DFT results

According to LDA, the monoclinic AuO (001) surface (space group C2/c) (5.1 Å slab) has an ionization potential of 6.50 eV.
According to r²SCAN, the (100) surface of In2AlN2As (space group Imm2) (3.7 Å film) has an ionization potential of 5.56 eV.
According to BEEF-vdW, a sheet of SrH2S2 (space group P-3m1) (4 layers) has an ionization potential of 5.60 eV.
According to AM05, the (11-20) surface of KCaSbI6 (space group P312) (3.9 Å film) has an ionization potential of 5.89 eV.
According to HSE06, the (001) surface of Sr2SnS3 (space group C2/c) (15.9 Å film) has an ionization potential of 3.88 eV.
At the PBEsol+D3(BJ) level, the monoclinic GaAlS2Se (010) surface (space group Cm) (11.2 Å slab) shows an ionization potential of 6.07 eV.
According to HISS, the (11-20) surface of Mg2Cd3STe4 (space group R3m) (6.7 Å film) has an ionization potential of 6.19 eV.
At the LDA level, the trigonal CdZn2Se3 (11-20) surface (space group P3m1) (8.2 Å slab) shows an ionization potential of 5.92 eV.
At the r²SCAN level, a two-dimensional crystal of trigonal AsP (space group P3m1) (layer number N = 1) (remark: doubtful) shows an ionization potential of 6.37 eV.
According to r²SCAN, the (010) surface of GeS2 (space group Fdd2) (15.0 Å film) has an ionization potential of 6.48 eV.
At the vdW-DF3-opt2 level, a (010)-oriented film of CdGeN2 (~14 Å thick, indexed on the ordered crystal's axes) shows an ionization potential of 6.09 eV.
At the r²SCAN level, a (010)-oriented film of ScAlO3 (ca. 8 Å thick, in the ordered crystal's own setting, outermost Sc sites occupied by In) shows an ionization potential of 5.84 eV.
At the HSE06 level, the tetragonal In3Ga2Sb5 (100) surface (space group I-4m2) (9.0 Å slab) shows an ionization potential of 4.84 eV.
According to r²SCAN, a two-dimensional crystal of Ga2TeS (remark: doubtful) has an ionization potential of 5.08 eV.
At the MS0 level, the rhombohedral CaCu2Si (11-20) surface (space group R-3m) (4.1 Å slab) shows an ionization potential of 3.71 eV.
According to HSE06, the (100) surface of PbSe2 (space group I4/mcm) (12.8 Å film) has an ionization potential of 5.11 eV.
At the r²SCAN level, a two-dimensional crystal of SnZnSeTe (remark: doubtful) shows an ionization potential of 6.28 eV.
At the r²SCAN level, the (010) surface of Ag2SiSe3 (space group P21/c) (6.9 Å film) shows an ionization potential of 5.69 eV.
At the HSE06+D3 level, a two-dimensional crystal of trigonal AgInP2Se6 (space group P-31c) (2-layer) shows an ionization potential of 6.05 eV.
At the r²SCAN+rVV10 level, a sheet of Hf2Sn2PtSe10 (space group Cm) (2 layers) shows an ionization potential of 6.01 eV.
At the HSE06 level, the tetragonal In4GaAs5 (100) surface (space group I-4m2) (4.2 Å slab) shows an ionization potential of 5.48 eV.
According to HSE06@PBE, the wurtzite AlAs (11-20) surface (6.0 Å slab) has an ionization potential of 5.90 eV. Experimentally, AlAs (F-43m) has an ionisation energy of 6 eV.
According to HSE06, the monoclinic CdSnO3 (010) surface (space group P21/m) (8.1 Å slab) has an ionization potential of 6.66 eV.
At the HSE06+D3 level, a two-dimensional crystal of monoclinic NbSe2Br2 (space group C2/m) (2-layer) shows an ionization potential of 5.84 eV.
According to PBEsol, the monoclinic BiTaO4 (010) surface (space group Cm) (3.9 Å slab) has an ionization potential of 6.80 eV.
At the HSE06 level, the orthorhombic RbNa5As2 (010) surface (space group Immm) (8.9 Å slab) shows an ionization potential of 2.87 eV.
At the N12 level, the hexagonal KTe (11-20) surface (space group P63/mmc) (13.9 Å slab) shows an ionization potential of 3.50 eV.
At the PBEsol level, the (100) surface of GaB2P3 (space group Imm2) (10.1 Å film) shows an ionization potential of 5.43 eV.
At the sX-LDA level, the tetragonal ZnAl2Se4 (101) surface (space group I-42m) (14.6 Å slab) shows an ionization potential of 6.70 eV.
At the LDA level, the monoclinic Cd2ZnS2Te (010) surface (space group Cm) (4.1 Å slab) shows an ionization potential of 5.97 eV.
At the vdW-DF2 level, a sheet of LaHBr2 (space group P63/mmc) (3 layers) shows an ionization potential of 7.30 eV.
According to TASK, the monoclinic NaHClBr (010) surface (space group Cm) (4.4 Å slab) has an ionization potential of 7.64 eV.